Formula, Space group, System, Method, Remark, Result
Si(110) with H termination away from the reaction site, -, "reaction SiH3CH3(g) → SiH2CH3* + H* (dissociative adsorption) at two top atoms that surface each other across a trough (bare Si and bare Si), in-plane supercell area 1.25 nm²", HSE06-D3(BJ)//r2SCAN+rVV10, not checked against measurements, adsorption energy before reaction (negative if bound) -0.40 eV; reaction energy (from the separated reactants to the product) -2.57 eV
NbSi2, P6222, "slip by 1/3[11-20] on (0001), between atomic planes 2.19 Å apart", LDA on r2SCAN geometries, not checked against measurements, unstable stacking fault energy (relaxed only along the normal) 2131 mJ/m²
HCl precursor or reactant on an unpassivated monoclinic HfO₂(1̄11) surface, -, "coverage 0.76 per nm², reacted: split into Cl (on Hf) and H (on O), 1 Cl-H bond opened", r2SCAN+rVV10, -, net Bader charge on the adsorbate's original atoms -0.13 e; vacuum level shift on adsorption 0.08 eV
Zr-alloyed polar Pca2₁ HfO₂ with Zr on 25% of cation sites, -, "σ = 0, Hf₂₄Zr₈O₆₄ SQS (one configuration), monodomain, direction 1 = longest axis, direction 3 = +P defined from the fluorite structure", r2SCAN+rVV10, not checked against measurements, piezoelectric constant e33 -1.46 C/m²; piezoelectric constant e31 -1.58 C/m²; piezoelectric constant e32 -1.54 C/m²; piezoelectric constant e15 -0.24 C/m²; piezoelectric constant e24 0.66 C/m²
single Ga atom on freestanding graphene containing a 21.8° tilt grain boundary composed of 5-7 rings, -, -, r2SCAN+rVV10, not checked against measurements, barrier to pass through the sheet from where it lands 7.21 eV
short-circuited Al(111)/wurtzite Ga₀.₆₇Sc₀.₃₃N(0001)/Al(111) capacitor, -, "8 cation planes thick, ordered alloy with zigzag chains of the rarer cation, fcc Al strained to fit the film, single domain, at the interface that the polarization points toward", r2SCAN+rVV10, not checked against measurements; an electrode reconstructed; an interface reacted, distance from the film's outermost cations to the electrode's first plane 2.63 Å; buckling of the electrode's first plane 0.14 Å; Bader charge of the nearer half of the electrode -0.20 e/nm²; mean Bader charge of the film's outermost N -1.65 e; greatest height of the film's N beyond its outermost cations -0.59 Å
gaseous PtOCl2, -, name: dichlorooxoplatinum, r2SCAN-D4//ωB97X-D3(BJ), not checked against measurements, anion vertical detachment energy 3.67 eV
gas-phase dissociative electron attachment e⁻ + Mg(NEt2)(OH) → Mg(NEt2) + OH⁻, -, -, PBE0-D3(BJ)//ωB97X-D3(BJ), not checked against measurements, thermochemical threshold energy at 0 K 2.90 eV
ZrO₂, "P4₂/nmc, tetragonal", "Re-for-Zr substitution (ReZr), using elemental reference phases for the atomic chemical potentials", r2SCAN with HSE06 band edges, not checked against measurements, formation energy with Fermi level in mid gap 7.31 eV; most stable charge with Fermi level in mid gap 1 e
CNH₂* → CNH* + H* on Mo(110), -, -, rev-vdW-DF2, this method missed its lab check, activation barrier from the adsorbed reactant 1.12 eV
amorphous InGaZnO₄ with 6.9 OH per 100 Å² of surface, -, "reaction O-H* + Ru(EtCp)2 → O-Ru(EtCp)* + EtCpH (Ru(EtCp)2 = bis(ethylcyclopentadienyl)ruthenium) at a full inhibitor layer of (dimethylamino)trimethylsilane (bound by SiMe3(NMe2) + H* → SiC3H9* + C2H7N; 3.4 per nm²), 1.16 nm² periodic slab, gas held at 10 Pa", transition-state theory on optB88-vdW//r2SCAN+rVV10, "not checked against measurements; crowded by its periodic images; from a constrained structure, not a true saddle; one patch of a glass that a learned potential made; the final products' energy is unknown; the slab has a lower form; with estimated vibrations", "log10 of the net rate per site in s⁻¹, ignoring competing reactions (150 °C) -51.7; log10 of the net rate per site in s⁻¹, ignoring competing reactions (250 °C) -42.1; log10 of the net rate per site in s⁻¹, ignoring competing reactions (350 °C) -35.6"
single water molecule incorporated molecularly or as two hydroxyl groups in amorphous indium gallium zinc oxide (In:Ga:Zn = 5:1:3), -, "at a site beside a void where it rests at charge 0 as two hydroxyls, with O bonded to Zn at 1.93 Å, In at 2.14 Å, and O bonded to In at 2.18 Å, Zn at 2.22 Å, In at 2.25 Å, Fermi level at the conduction band minimum, against water vapour", HISS, "a learned potential made the glass; not checked against measurements, and a related check on crystals missed; without dispersion; one site in one model", formation energy (charge 0) -0.71 eV
(112̄5)-twin boundary in WC-prototype MoP, -, -, RPBE, not checked against measurements; may not be converged, work of separation 2.22 J/m²
amorphous Al2O3 with 7.2 F per nm², -, "reaction Al(hfac)* + F* + Hhfac(g) → Al(hfac)2* + HF(g) at a top Al atom (originally bonded to 2 O and 2 F), 1.11 nm² cell", ωB97M-V//r2SCAN+rVV10, "not checked against measurements; a state may be metastable; crowded by its periodic images; one patch of a glass that a learned potential made; the surface is metastable, as it has a lower form", reaction energy of the ligand's uptake -0.18 eV
Mg at the Σ13 (320)[001] symmetric tilt grain boundary in fcc Cu, -, "substituting for Cu, 1.45 solute atoms per nm²", PBEsol + Landauer transport, the same calculation in r2SCAN missed its lab check on pure metals' clean boundaries; may not be converged, specific resistance added to the clean boundary's 0.015 fΩ m²; specific resistance 0.131 fΩ m²; mean electron reflection probability 13.3 %; Landauer conductance per area 1.012 ×10¹⁵ S/m²
amorphous SiO₂ with 4.1 OH per 100 Å² of surface, -, "reaction O-[C5H13O2Si]* + Ru(EtCp)(dmpd) → O-Ru(EtCp)* + [C5H13O2Si]dmpd (Ru(EtCp)(dmpd) = (2,4-dimethylpentadienyl)(ethylcyclopentadienyl)ruthenium) at a full inhibitor layer of trimethoxy(propyl)silane (bound by Si(nPr)(OMe)3 + H* → SiC5H13O2* + CH4O; 2.8 per nm²), less one molecule per cell,, 1.45 nm² periodic slab, gas held at 10 Pa", transition-state theory on rev-vdW-DF2//r2SCAN+rVV10, "not checked against measurements; a higher saddle may lie on the way; from a constrained structure, not a true saddle; one patch of a glass that a learned potential made; the separated products may be too high; the slab has a lower form; with estimated vibrations", "log10 of the net rate per site in s⁻¹, ignoring competing reactions (150 °C) -28.7; log10 of the net rate per site in s⁻¹, ignoring competing reactions (250 °C) -23.4; log10 of the net rate per site in s⁻¹, ignoring competing reactions (350 °C) -20.0"
BHF₂* → BHF* + F* on Ru(0001), -, -, optB88-vdW//rev-vdW-DF2, the same calculation in rev-vdW-DF2 missed its lab check; a reactant or product has no intact minimum, activation barrier from the adsorbed reactant 0.70 eV; energy of the transition state relative to the gas-phase reactant -0.21 eV
amorphous InGaZnO_x (In/Ga/Zn molar ratio 1/1/2), -, O atom (of those within 4 Å) whose 1s level changes most at an O vacancy (charge +2), LAK ΔSCF on r2SCAN geometries, not checked against measurements; a learned potential made the glass; some sites aren't minima in HSE06; most sites include a lasting rearrangement of the glass, scatter (1σ) of the core-level O 1s binding-energy shift (over 19 sites) 0.55 eV
aqueous complexation of [Hg(H₂O)₆]²⁺ by C₂H₇NO yielding [Hg(C₂H₇NO)(H₂O)₃]²⁺ + 3 H₂O, -, "ligand, in any protonation state: ethanolamine", LC-ωPBE-D3(BJ)/SMD//B3LYP-D4 with no outer waters, the same calculation in ωB97M-V/SMD missed its lab check; the method's mean absolute error on like measurements is 8.8 log units, log10 of the binding constant at 25 °C 12.9
gaseous TiCpH, -, name: (cyclopentadienyl)hydridotitanium, ωB97M-V//ωB97X-D3(BJ), not checked against measurements, vertical ionization energy 6.68 eV; adiabatic ionization energy 6.61 eV; vertical electron affinity 0.09 eV
gaseous ZrCl2(NMe2)2, -, name: dichlorobis(dimethylamido)zirconium, binary-encounter-Bethe (BEB) theory on Hartree-Fock orbitals with an ωB97M-V threshold, not checked against measurements; Hartree-Fock's electronic state may differ from DFT's, "electron-impact ionization rate coefficient (Maxwellian electrons, kT = 2 eV) 5.7e-16 m³/s; electron-impact ionization rate coefficient (Maxwellian electrons, kT = 3 eV) 4.6e-15 m³/s; electron-impact ionization rate coefficient (Maxwellian electrons, kT = 5 eV) 3.1e-14 m³/s; electron-impact ionization rate coefficient (Maxwellian electrons, kT = 10 eV) 1.7e-13 m³/s"
β-Si₃N₄, -, "Ge-C pair (GeSi–CN), charge 0, spin 1/2, on the N site with 3 Si at a mean 1.73 Å, about Cs symmetry, nucleus: Si with 4 N at 1.72 to 1.75 Å, 3.45 Å from the atom with the most spin, mean of 2 alike", PBEsol on HSE06 geometries, the isotropic part lacks core polarization, isotropic ²⁹Si hyperfine coupling a 2.62 MHz; axial ²⁹Si hyperfine coupling b (A∥ = a + 2b) -0.47 MHz
PH₃* → PH₂* + H* on Rh(211), -, -, optB88-vdW//rev-vdW-DF2, the same calculation in rev-vdW-DF2 missed its lab check; the saddle is mainly another motion than the bond's breaking, activation barrier from the adsorbed reactant 0.21 eV; energy of the transition state relative to the gas-phase reactant -1.51 eV
amorphous indium-zinc oxide (1:3 In:Zn), -, "In atom (neighbours O at 2.03, 2.08, 2.09 and 2.11 Å; nearest metal Zn at 2.98 Å; 2.65 Å from the defect) at interstitial H (charge 0; as H on metal; nearest metals Zn at 1.7 Å, Zn at 1.9 Å, In at 2.1 Å, In at 2.7 Å and Zn at 3.1 Å)", LAK on r2SCAN geometries, a learned potential made the glass; the structure isn't a minimum in HSE06; the isotropic part lacks core polarization; this form is never the stable one in HSE06, isotropic ¹¹⁵In hyperfine coupling -58.8 MHz; principal ¹¹⁵In hyperfine value (smallest in size) -57.2 MHz; principal ¹¹⁵In hyperfine value (middle in size) -58.7 MHz; principal ¹¹⁵In hyperfine value (largest in size) -60.4 MHz
amorphous indium-zinc oxide (1:1 In:Zn), -, "Zn atom (bonded to 3 O; to 4 O without the defect; 2.47 Å from the defect) at an O vacancy (charge +2; the missing O was bonded to 1 In and 3 Zn; nearest metals Zn at 2.0 Å, Zn at 2.2 Å, Zn at 2.5 Å, In at 2.6 Å and Zn at 3.4 Å)", HSE06 on r2SCAN geometries, such values missed their lab check; a learned potential made the glass, quadrupole coupling C_Q of ⁶⁷Zn 49.7 MHz
gaseous SeH(NHMe), -, name: hydrido(methylamido)selenium, PBE0-D3(BJ)//ωB97X-D3(BJ), not checked against measurements, vertical ionization energy 8.99 eV; adiabatic ionization energy 7.89 eV; adiabatic electron affinity (the anion is in loosely held pieces) 0.40 eV; anion vertical detachment energy (the anion is in loosely held pieces) 2.53 eV
electron-induced dipolar dissociation of gaseous InHF into H⁻ and InF⁺, -, -, PBE0-D3(BJ)//ωB97X-D3(BJ), not checked against measurements, thermochemical threshold energy at 0 K 10.03 eV
pseudomorphic palladium on iridium (110), -, 2 atomic layers, r2SCAN+rVV10, -, work function 4.68 eV; shortest distance from the first layer to substrate Ir 2.73 Å; Bader charge per atom of the first layer 0.01 e; magnitude of the top layer's Hirshfeld spin moment per atom 0.00 μB; top layer's d-band centre relative to the Fermi level -1.90 eV
cubic Y₂O₃, "Ia3̄, cubic", C interstitial defect (Cᵢ), DD-RSH-CAM, -, "distance from the C atom to its nearest neighbour, O (charge +4) 1.25 Å; distance from the C atom to its nearest neighbour, O (charge +2) 1.29 Å; distance from the C atom to its nearest neighbour, O (charge +1) 1.41 Å; distance from the C atom to its nearest neighbour, O (charge 0) 1.29 Å; distance from the C atom to its nearest neighbour, O (charge -1) 1.36 Å; distance from the C atom to its nearest neighbour, O (charge -2) 1.48 Å"
pristine W(110) surface, -, "reaction Ti(NMe2)4 → Ti(NMe2)3* + NMe2* (dissociative adsorption), in-plane supercell area 1.13 nm²", RPBE//r2SCAN+rVV10, not checked against measurements, "adsorption energy before reaction (negative if bound) -0.10 eV; reaction energy (from the separated reactants to the product) 0.16 eV; reaction energy (from the separated reactants to the product, at the best site found) -0.80 eV"
ScAl, "Pm3̄m, cubic", "O at a vacancy trap on the Sc sublattice, 2 Al and 3 Sc around O, counting Sc vacancy formation relative to pure Sc, O supplied by H₂O with loss of H₂", r2SCAN+rVV10 on rescaled r2SCAN geometries, not checked against measurements; a site further from the vacancy may bind it more, solution energy (without zero-point energy) -1.18 eV; solution energy (with zero-point energy from r2SCAN) -1.41 eV
zinc-blende SiGe, F-43m, "vacancy of Si, an ordered alloy, net spin 3 μB at charge -1 and 2 μB at charge -2", DD-r2SCAN, the spin is unsure; such values missed their lab check, emission width at 0 K (hole capture at charge -2) 0.11 eV